{"formula": "amorphous SiO2 with 4.1 OH/nm²", "case": "reaction O-[C3H9Si]* + LaCp3 → O-La(C5H5)2* + [C3H9Si]C5H5 (LaCp3 = tris(cyclopentadienyl)lanthanum) at a full inhibitor layer of (dimethylamino)trimethylsilane (bound by SiMe3(NMe2) + H* → SiC3H9* + C2H7N; 2.8 per nm²), cell footprint 1.45 nm², gas pressure set to 10 Pa", "xc": "transition-state theory on r²SCAN+rVV10", "remark": "not checked against measurements; a higher saddle may lie on the way; from a constrained structure, not a true saddle; one patch of a glass that a learned potential made; the slab has a lower form; the true top may be higher; with estimated vibrations", "log10 of the prefactor of the reaction from the adsorbed state in s⁻¹ at 250 °C": 12.1, "log k (base 10, k in s⁻¹) for the surface reaction from the adsorbed state at 250 °C": -11.3, "common logarithm of the rate coefficient for the reverse process (per second) at 250 °C": 4.3, "log10 of the reactive sticking probability at 250 °C": -21.6}
{"formula": "amorphous Al2O3 with 7.2 OH/nm²", "case": "reaction O-H* + InMe3 → O-InMe2* + CH4 (InMe3 = trimethylindium) at a full inhibitor layer of (dimethylamino)trimethylsilane (bound by SiMe3(NMe2) + H* → SiC3H9* + C2H7N; 2.7 per nm²), lateral cell area: 1.11 nm²", "xc": "r²SCAN+rVV10", "remark": "not checked against measurements; from a constrained structure, not a true saddle; one patch of a glass that a learned potential made; the slab has a lower form", "apparent barrier (transition state vs. separated reactants) [eV]": 0.26, "surface reaction barrier starting from the adsorbed state [eV]": 0.96, "ΔE‡ shift of the TS level by the inhibitor (inhibited − uninhibited, best site on each) [eV]": 1.20}
{"formula": "bare Cu(111)", "case": "reaction [C4H9N]H* + RuO4 → [C4H9N]ORuO2(OH)* at a full inhibitor layer of butylamine (bound by BuNH2 → C4H10N* + ½ H2; 6.1 per nm²), 1.48 nm² cell, gas at 10 Pa", "xc": "transition-state theory on optB88-vdW//r²SCAN+rVV10", "remark": "not checked against measurements; an unconfirmed saddle; the adsorbed precursor is ionized, so this holds only at about one per cell; with estimated vibrations", "log k (base 10, k in s⁻¹) for the surface reaction from the adsorbed state at 250 °C": 0.0}
{"formula": "amorphous Si3N4 with surface densities of 4.3 NH2 and 4.3 NH per nm²", "case": "reaction N-[C6H12BO2]* + Ru(EtCp)2 → N-Ru(EtCp)* + [C6H12BO2]EtCp (Ru(EtCp)2 = bis(ethylcyclopentadienyl)ruthenium) at a full inhibitor layer of pinacolborane (bound by HBpin + H* → BC6H12O2* + H2; 1.7 per nm²), cell footprint 1.16 nm², gas pressure set to 10 Pa", "xc": "transition-state theory on ωB97M-V//r²SCAN+rVV10", "remark": "not checked against measurements; from a constrained structure, not a true saddle; its edge-sharing tetrahedra may be unusually reactive; one patch of a glass that a learned potential made; the final products' energy is unknown; the slab has a lower form; with estimated vibrations", "lg(r_net / s⁻¹) per site, competing pathways excluded, T = 150 °C": -65.3, "lg(r_net / s⁻¹) per site, competing pathways excluded, T = 250 °C": -53.1, "lg(r_net / s⁻¹) per site, competing pathways excluded, T = 350 °C": -44.8}
{"formula": "Si(100)-(2×1), with one OH and one H on each dimer, and every OH on the same side of the row versus amorphous SiO2 with 4.1 OH per nm²", "case": "initial uptake of tetrakis(ethylmethylamido)hafnium with no inhibitor, precursor at 10 Pa", "xc": "transition-state theory on HSE06-D3(BJ)//r²SCAN+rVV10 (no better than guessing on published processes)", "remark": "r2SCAN+rVV10 missed its lab check on sticking probabilities; first steps on ideal surfaces, not a film's selectivity; one patch of a glass that a learned potential made; the slab has a lower form; this approach missed its lab check on selectivity; uptake on SiO2 may be too high; uptake on hydroxylated Si may be too high", "log10 relative uptake rate of the hydroxylated Si surface with respect to SiO2 at 150 °C": 0.0, "log10 relative uptake rate of the hydroxylated Si surface with respect to SiO2 at 250 °C": 0.0, "log10 relative uptake rate of the hydroxylated Si surface with respect to SiO2 at 350 °C": 0.0}
{"formula": "bare tungsten(110)", "case": "reaction C9H13O3Si* + H2O → SiPh(OMe)3 + OH* at a full inhibitor layer of trimethoxy(phenyl)silane (bound by SiPh(OMe)3 → SiC9H13O3* + ½ H2; 1.3 per nm²), cell footprint 1.48 nm², gas pressure set to 10 Pa", "xc": "transition-state theory on r²SCAN+rVV10", "remark": "this method missed its lab check on layers' densities and losses; a higher saddle may lie on the way; crowded by its periodic images; some of the layer's molecules broke further as it was packed", "common logarithm of the rate coefficient for the reverse process (per second) at 250 °C": -0.5, "log10 of the reactive sticking probability at 250 °C": -16.1}
{"formula": "amorphous HfO2 with 6.7 OH/nm²", "case": "reaction SiMe2(C2H4CF3)(NMe2) → SiMe2(C2H4CF3)* + NMe2* (SiMe2(C2H4CF3)(NMe2) = (dimethylamino)dimethyl(3,3,3-trifluoropropyl)silane), cell footprint 1.19 nm², gas pressure set to 10 Pa", "xc": "transition-state theory on HSE06-D3(BJ)//r²SCAN+rVV10", "remark": "r2SCAN+rVV10 missed its lab check on sticking probabilities; one patch of a glass that a learned potential made; other bonds change too; the saddle covers only part of the step; with estimated vibrations", "log k (base 10, k in s⁻¹) for the surface reaction from the adsorbed state at 250 °C": 2.5}
{"formula": "bare TiN(100)", "case": "inhibitor layer of pinacolborane (bound by HBpin → HBpin*), 1.78 nm² cell, 0.6 molecules per nm²", "xc": "transition-state theory on r²SCAN+rVV10", "remark": "this method missed its lab check on layers' densities and losses; its electronic state is in doubt", "log10 k_des (k_des in s⁻¹) for desorption of the intact molecule at 150 °C": -1.7, "log10 k_des (k_des in s⁻¹) for desorption of the intact molecule at 250 °C": 2.2, "log10 k_des (k_des in s⁻¹) for desorption of the intact molecule at 350 °C": 4.8, "log10 k_des (k_des in s⁻¹) for desorption of the intact molecule at 450 °C": 6.6}